formula; method; remark; thermodynamic threshold (T = 0 K) [eV]
gas-phase ion-pair formation e⁻ + Ge(OEt) → Ge⁻ + OEt⁺ (rearranged) + e⁻; CCSD(T)//ωB97X-D3(BJ); not checked against measurements; 8.75
gas-phase dissociative electron attachment e⁻ + InH(OtBu) → In(OtBu)⁻ + H; PBE0-D3(BJ)//ωB97X-D3(BJ); not checked against measurements; 0.65
H⁻ formation from gaseous Ga(O)H by electron-induced ion-pair dissociation, leaving GaO⁺; B2GP-PLYP-D3(BJ)//ωB97X-D3(BJ); not checked against measurements; 12.49
gas-phase ion-pair formation e⁻ + TiCpCl2 → TiCpCl⁺ + Cl⁻ + e⁻; B2GP-PLYP-D3(BJ)//ωB97X-D3(BJ); not checked against measurements; 7.71
gas-phase dissociative ionization e⁻ + BMe2(OAc) → BMe(OAc) + CH3⁺ + 2 e⁻; r²SCAN-D4//ωB97X-D3(BJ); not checked against measurements; 13.37
YFCl⁺ formation from gas-phase YFCl2 (e⁻ + YFCl2 → YFCl⁺ + Cl + 2e⁻); PBE0-D3(BJ)//ωB97X-D3(BJ); not checked against measurements; 11.75
the gas-phase ion-pair formation e⁻ + Mg(NH2)(OiPr) → Mg(NH2)⁻ + OiPr⁺ (rearranged) + e⁻; ωB97M-V//ωB97X-D3(BJ); not checked against measurements; 8.68
gas-phase DEA reaction CH2F2 + e⁻ → CH2F + F⁻; r²SCAN-D4//ωB97X-D3(BJ); not checked against measurements; 1.65
the gas-phase dissociative electron attachment e⁻ + GaO(OH) → GaO⁻ + OH; B2GP-PLYP-D3(BJ)//ωB97X-D3(BJ); not checked against measurements; 1.23
gas-phase dissociative electron attachment e⁻ + MgMe(OH) → MgMe + OH⁻; r²SCAN-D4//ωB97X-D3(BJ); not checked against measurements; 2.93
the gas-phase dissociative ionization e⁻ + SiH3(nPr) → SiH3⁺ + nPr + 2 e⁻; CCSD(T)//ωB97X-D3(BJ); not checked against measurements; 11.69
gas-phase dissociative electron attachment e⁻ + Mo(NMe2) → Mo⁻ + NMe2; ωB97M-V//ωB97X-D3(BJ); not checked against measurements; 1.56
gas-phase ion-pair formation e⁻ + Ru(EtCp)(CO)2 → Ru(EtCp)(CO)⁻ + CO⁺ + e⁻; B2GP-PLYP-D3(BJ)//ωB97X-D3(BJ); not checked against measurements; 15.17
AlI2⁻ + I dissociation channel of electron attachment to an isolated AlI3 molecule; r²SCAN-D4//ωB97X-D3(BJ); not checked against measurements; 0.84
gas-phase dissociative electron attachment e⁻ + HfPh(OMe)3 → HfPh(OMe)2 + OCH3⁻; B2GP-PLYP-D3(BJ)//ωB97X-D3(BJ); not checked against measurements; 3.94
Ga(NH2)⁺ formation from gas-phase GaCl(NH2) (e⁻ + GaCl(NH2) → Ga(NH2)⁺ + Cl + 2e⁻); ωB97M-V//ωB97X-D3(BJ); not checked against measurements; 10.88
CHI⁻ + I dissociation channel of electron attachment to an isolated CHI2 molecule; r²SCAN-D4//ωB97X-D3(BJ); not checked against measurements; 0.81
the gas-phase dissociative electron attachment e⁻ + Zn(iBu) → Zn + iBu⁻; ωB97M-V//ωB97X-D3(BJ); not checked against measurements; 0.45
F⁺ fragment ion production via e⁻ + NbF3 → NbF2 + F⁺ + 2e⁻ in the gas phase; ωB97M-V//ωB97X-D3(BJ); "not checked against measurements; a ground state's spin is unsure"; 23.15
dissociative electron capture by gaseous GaF2(OH) to form the GaF2⁻ anion and neutral OH; PBE0-D3(BJ)//ωB97X-D3(BJ); not checked against measurements; 1.27
polar dissociation of an isolated LaCl3(PH3) molecule to LaCl3⁻ and PH3⁺ by electron impact; CCSD(T)//ωB97X-D3(BJ); not checked against measurements; 8.98
gas-phase dissociative electron attachment e⁻ + BiPh2 → BiPh + Ph⁻; B2GP-PLYP-D3(BJ)//ωB97X-D3(BJ); not checked against measurements; 1.26
gas-phase dissociative electron attachment e⁻ + MoCpCl → MoCp + Cl⁻; B2GP-PLYP-D3(BJ)//ωB97X-D3(BJ); not checked against measurements; 1.98
the gas-phase dissociative electron attachment e⁻ + SiH3(OAc) → SiH3⁻ + OAc; PBE0-D3(BJ)//ωB97X-D3(BJ); not checked against measurements; 3.24